tetragonal Cl₅NiRb₂ in I4mm, No. 107, (100) slab, 14.1 Å film by vdW-DF2 => net spin moment 0.12 μ_B/atom
hexagonal SrZn₂ in P6/mmm, No. 191 by r2SCAN+SOC => average DOS within approximately ±0.2 eV of the Fermi level 0.683 states/eV per atom, mean Fermi velocity ⟨vF⟩ 6.234 10⁵ m/s
hexagonal Rh₃W in P6₃/mmc, No. 194 by HSE => average DOS within approximately ±0.4 eV of the Fermi level 0.540 states/eV per atom
monoclinic AlGa₂Li₃O₆ in Cm, No. 8, (010) slab, 9.2 Å film by HSE => calculated direct band gap 3.572 eV
tetragonal Pd₂V₃ in I4/mmm, No. 139, neutral vanadium monovacancy (13-fold site), 25-atom cell, V-rich by HSE (remark: doubtful: it includes the strain energy of another functional's geometry) => defect formation energy 2.51 eV
hexagonal Ga₄P₃Sb in P6₃mc, No. 186 by r2SCAN+D3(BJ) => calculated bandgap 0.86 eV
BaPd2Ga in R-3m by HSE => average DOS within approximately ±0.2 eV of the Fermi level 0.415 states/eV per atom, mean Fermi velocity ⟨vF⟩ 6.093 10⁵ m/s
In2CrO6 in I-42m by evGW0@PBEsol => energy at which optical absorption first reaches 10 per micrometre 4.291 eV, reflectance R at λ = 589 nm 14.30 %, refractive index at 589 nm 2.216, extinction coefficient κ (λ = 589 nm) 0.000, refractive index at 193 nm 2.418, extinction coefficient κ (λ = 193 nm) 1.151
SrHfV2O8 in C2/m, S substituting for O (site 2 of 3), 1 in 32 by r²SCAN => energy of substitution 2.27 eV
monoclinic AgCo₅Cu₂Ni₄ in Cm, No. 8 by GGA-PBEsol => average DOS within approximately ±0.4 eV of the Fermi level 1.057 states/eV per atom, spin polarization near EF -64.71 %, maximum local spin moment 1.693 μ_B
orthorhombic copper(II) metasilicate (CuSiO₃) in Pmma, No. 51 by HSE03 (remark: not the ground state) => calculated energy separation between the highest filled and lowest empty states 3.471 eV, maximum local spin moment 0.749 μ_B
Zr5Si3 in Fmmm, W substituting for Zr (14-fold site), 1 in 20 by TM => average DOS within approximately ±0.4 eV of the Fermi level 0.898 states/eV per atom
Hf6MnZn5 in Immm, (001) surface, 6.8 Å film by r2SCAN+rVV10 => average DOS within approximately ±0.2 eV of the Fermi level 1.068 states/eV per atom
tetragonal AgAu₂ in I4/mmm, No. 139, (001) slab, 12.3 Å film by SevenNet-0 (machine-learned potential) => surface formation energy 0.69 J m⁻²
AuAg in P-3m1, (10-10) surface, 9.9 Å film by r²SCAN (remark: doubtful: the cells may differ in a second way, such as a distortion that only some of them made, so their differences needn't come from the stated change) => surface formation energy 0.90 J m⁻²
monoclinic Mo₃S₂SeTe₃ in Cm, No. 8 by r2SCAN+rVV10 => conduction-band effective mass 0.60 m_0
rhombohedral In₄PSb₃ in R3m, No. 160 by GGA-PBEsol => stiffness matrix element C33 87.39 GPa, stiffness matrix element C44 19.50 GPa, ν (Hill average) 0.300, empirical Vickers hardness estimate 3.259 GPa, longitudinal sound velocity vl (polycrystalline) 3.699 km s⁻¹, transverse sound velocity vt of the polycrystalline aggregate 1.979 km s⁻¹
orthorhombic HgMgS₂ in Pna2₁, No. 33, (100) slab, 10.6 Å film by r²SCAN => surface formation energy 0.40 J m⁻²
CdI2-type hafnium(IV) sulfide, Sr dopant on a Hf site, 1 in 9 by r²SCAN => calculated widest gap in the density of states around EF 1.493 eV, calculated energy separation between the highest filled and lowest empty states 0.000 eV; vs lab value: undoped HfS2 (P-3m1): band gap 2.0 eV (indirect)
tetragonal BIrNSr in P4/nmm, No. 129, (100) slab, 9.4 Å film by HSE12 (remark: doubtful: it includes the strain energy of another functional's geometry) => surface formation energy 1.56 J m⁻²
monoclinic NbS₇SeW₃ in Cm, No. 8, neutral S monovacancy (site 6 of 7), 24-atom cell, from the pure elements by PET-OMat-S (machine-learned potential) (remark: doubtful: it includes the strain energy of another functional's geometry) => defect formation energy 2.91 eV
hexagonal Mg₅Ni in P6̄2m, No. 189, Co dopant on a Ni site, 1 in 6 by DFT-LDA (remark: doubtful) => net spin magnetic moment per cell 0.548 μ_B
MgZn4O5 in Immm, Cd substituting for Zn (site 1 of 2), 1 in 20 by PBEsol+D3(BJ) (remark: doubtful: it includes the strain energy of another functional's geometry) => energy of substitution 1.18 eV
RaB2PbO6 in R-3 by rVV10 => calculated widest gap in the density of states around EF 2.060 eV, calculated energy separation between the highest filled and lowest empty states 2.060 eV